Calculated properties

[DFT (LDA)] monoclinic Pb3SeTe2(010) in C2/c, no. 15, slab thickness = 20.2 Å (remark: doubtful: it includes the strain energy of another functional's geometry): γ_surf = 0.5 J m-2
[DFT-HSE06] tetragonal Co4CuGa5(110) in P4/mmm, no. 123, slab thickness = 8.0 Å (remark: doubtful: it includes the strain energy of another functional's geometry): γ_surf = 0.8 J m-2
[DFT-PBEsol] monoclinic PtGaS(001) in P21, no. 4, slab thickness = 8.4 Å: γ_surf = 0.8 J m-2
[BEEF-vdW] hexagonal YAlCO(11-20) in P63mc, no. 186, slab thickness = 8.6 Å (remark: doubtful: it includes the strain energy of another functional's geometry): γ_surf = 1.7 J m-2
[r²SCAN+rVV10] Ni2Zn2Ge in P-3m1, (10-10) surface, 6.8 Å film (remark: doubtful: it includes the strain energy of another functional's geometry): γ_surf = 2.0 J m-2
[AM05] MgSc2Zn in P4mm, (110) surface, 8.9 Å film (remark: doubtful: it includes the strain energy of another functional's geometry): γ_surf = 1.3 J m-2
[EAM (force field)] cubic TaW2Mo(110) in F-43m, no. 216, slab thickness = 6.7 Å: γ_surf = 2.3 J m-2
[DFT-r2SCAN] monoclinic ordered InGaS1.5Se1.5(100) in C2, no. 5, slab thickness = 19.0 Å (remark: doubtful: it includes the strain energy of another functional's geometry): γ_surf = 0.3 J m-2
[DFT-PBEsol] Mg5La2Y in I4/mmm, (110) surface, 10.3 Å film: γ_surf = 0.9 J m-2
[r²SCAN+SOC] orthorhombic Cs2PdS2(010) in Immm, no. 71, slab thickness = 11.0 Å: γ_surf = 0.5 J m-2
[DFT-HSE06] orthorhombic Ba2Au2Sn(100) in Immm, no. 71, slab thickness = 7.1 Å (remark: doubtful: it includes the strain energy of another functional's geometry): γ_surf = 0.6 J m-2
[DFT-PBEsol] hexagonal AgIn3(11-20) in P-6m2, no. 187, slab thickness = 6.5 Å (remark: doubtful: the cells may differ in a second way, such as a distortion that only some of them made, so their differences needn't come from the stated change): γ_surf = 0.5 J m-2
[DFT-PBEsol] tetragonal VPd2Zn(110) in P4/mmm, no. 123, slab thickness = 5.8 Å: γ_surf = 2.0 J m-2
[DFT-PBEsol] orthorhombic TiV2C(010) in Cmcm, no. 63, slab thickness = 4.3 Å: γ_surf = 2.7 J m-2
[rSCAN] monoclinic Si2GeN4(010) in P21/m, no. 11, slab thickness = 4.4 Å (remark: doubtful: it includes the strain energy of another functional's geometry): γ_surf = 2.9 J m-2
[DFT-r2SCAN] tetragonal Ga8Sn(110) in I4/mmm, no. 139, slab thickness = 18.4 Å: γ_surf = 0.5 J m-2